Relaxed structures from a DFT study of O2 adsorbed on Ru(0001) precovered with 2.9 tmm per nm²

They can include metastable forms and reference structures, such as a clean host or a free molecule. Learned potentials proposed many of the starting structures, and made any amorphous part.

A slab (C12H18O2Ru64), relaxed in rev-vdW-DF2 with the first 32 atoms held:
96
Lattice="10.8425 0 0 -5.4212 9.3898 0 0 0 22.5" pbc="T T F"
Ru 0 1.565 6
Ru 2.711 1.565 6
Ru 5.421 1.565 6
Ru 8.132 1.565 6
Ru -1.355 3.912 6
Ru 1.355 3.912 6
Ru 4.066 3.912 6
Ru 6.777 3.912 6
Ru -2.711 6.26 6
Ru 0 6.26 6
Ru 2.711 6.26 6
Ru 5.421 6.26 6
Ru -4.066 8.607 6
Ru -1.355 8.607 6
Ru 1.355 8.607 6
Ru 4.066 8.607 6
Ru 1.355 0.783 8.138
Ru 4.066 0.783 8.138
Ru 6.777 0.783 8.138
Ru 9.487 0.783 8.138
Ru 0 3.13 8.138
Ru 2.711 3.13 8.138
Ru 5.421 3.13 8.138
Ru 8.132 3.13 8.138
Ru -1.355 5.477 8.138
Ru 1.355 5.477 8.138
Ru 4.066 5.477 8.138
Ru 6.777 5.477 8.138
Ru -2.711 7.825 8.138
Ru 0 7.825 8.138
Ru 2.711 7.825 8.138
Ru 5.421 7.825 8.138
Ru 6.774 3.905 10.248
Ru 5.43 1.55 10.255
Ru 8.14 1.55 10.283
Ru -0.001 1.565 10.268
Ru 2.71 1.554 10.266
Ru -1.341 3.904 10.257
Ru 1.34 3.909 10.271
Ru 4.076 3.912 10.263
Ru -2.704 6.264 10.268
Ru -0.003 6.253 10.259
Ru 2.717 6.261 10.256
Ru 5.426 6.257 10.258
Ru -4.068 8.614 10.256
Ru -1.348 8.606 10.279
Ru 1.353 8.606 10.276
Ru 4.072 8.613 10.26
Ru 2.7 3.117 12.286
Ru 5.386 3.144 12.34
Ru 8.147 3.157 12.311
Ru 4.065 5.474 12.289
Ru 6.815 5.455 12.311
Ru -0.009 7.799 12.339
Ru 2.708 7.831 12.298
Ru 5.415 7.762 12.34
Ru -2.714 7.861 12.305
Ru 1.363 0.758 12.365
Ru 4.067 0.78 12.365
Ru 6.79 0.808 12.373
Ru 9.489 0.753 12.376
Ru 0.037 3.165 12.395
Ru -1.383 5.531 12.434
Ru 1.433 5.478 12.358
O 7.992 4.619 13.844
C -0.544 6.234 14.307
C 0.498 5.199 14.449
C 1.268 0.285 14.477
C 9.609 0.389 14.512
C 4.201 0.936 14.519
C 6.689 1.158 14.517
C 5.38 1.772 14.496
C 5.236 3.21 14.497
C 0.127 3.777 14.505
C 1.867 5.608 14.524
H -0.119 7.265 14.461
C 5.363 7.561 14.504
C 5.407 9 14.49
H 4.255 3.56 14.843
H 2.065 6.636 14.849
H -3.327 9.024 14.792
H 3.317 1.441 14.913
H 7.488 1.819 14.867
H -0.872 3.606 14.931
H 6.073 3.784 14.916
H 2.595 4.88 14.896
H -1.439 6.11 14.945
H 6.256 7.04 14.872
H 4.429 7.11 14.862
H 3.32 9.219 14.873
H 6.711 0.169 14.991
H 1.281 1.246 15.005
H 9.691 1.379 14.975
H 0.894 3.165 14.999
H -1.076 9.331 14.958
O 7.938 4.665 15.205
